Within r2SCAN on r2SCAN+rVV10 geometries, a freestanding (101)-oriented tetragonal Hf0.5Zr0.5O2 (P42/nmc) thin film with a thickness of 5 cation layers (indexed on a 3.6 × 3.6 × 5.2 Å cell, Hf and Zr in alternate planes, with 1 HF taken up on each face per 45 Å² cell) (remark: not checked against measurements) is found to have a surface energy per unit area (mean of both faces, relative to the crystal and free HF at 0 K) of 0.44 J/m2, an energy measured from the monoclinic (P21/c) bulk and a reservoir of free HF at 0 K of 238.8 meV per cation, a bulk energy of the parent phase with respect to monoclinic P21/c bulk of 114.1 meV per cation and an average adsorption energy E_ads per HF molecule, referenced to the clean slab (negative if favourable) of -2.344 eV. a free-standing (010) film of 3 cation layers cut from polar orthorhombic (Pca21) ZrO2 (polar axis c, bare) was studied in LDA on r2SCAN+rVV10 geometries (remark: not checked against measurements; it may have no barrier to the lower form; only metastable), where its surface energy per unit area (mean of both faces) equals 2.24 J/m2, its energy above the bulk monoclinic (P21/c) polymorph equals 1289.2 meV per cation and its vacuum-level difference ΔE_vac between the two sides (absolute value) equals 0.30 eV. a freestanding (112)-oriented tetragonal HfO2 (P42/nmc) thin film with a thickness of 8 cation layers (indexed on a 3.6 × 3.6 × 5.2 Å cell, with 1 × (O replaced by 2 F) on each face per 36 Å² cell) was studied in one-shot HSE06 on r2SCAN+rVV10 orbitals and geometries (remark: not checked against measurements; it may have no barrier to the lower form; only metastable), where its surface energy per unit area (mean of both faces, relative to the crystal and free HF and H2O at 0 K) equals 0.19 J/m2, its excess energy over the bulk monoclinic (P21/c) polymorph and free HF and H2O molecules at 0 K equals 208.8 meV per cation, its reaction energy relative to the bare film per O replaced by 2 F, consuming HF and releasing H2O (negative if favorable) equals -3.416 eV and its ionisation energy change ΔIE from the bare film (bulk band-edge reference, two-face average) equals 2.86 eV. Within r2SCAN+rVV10, an unsupported (101) thin film of I41/amd anatase TiO2 with a thickness of 6 metal-atom layers (bare) (remark: not checked against measurements) is found to have a surface energy per unit area (mean of both faces) of 0.86 J/m2 and a vacuum-level difference ΔE_vac between the two sides (absolute value) of 0.02 eV. Within optB88-vdW//rev-vdW-DF2, the (101) surface of Ni2Si (dinickel silicide) (Pnma, No. 62) (outer planes as cut: Ni/Ni/Ni/Si at depths of 0.0/0.1/0.4/0.7 Å, axes: 5.0 × 3.7 × 7.0 Å) (remark: not checked against measurements) is found to have a surface energy per unit area (at mid-range chemical potentials) of 2.43 J/m2.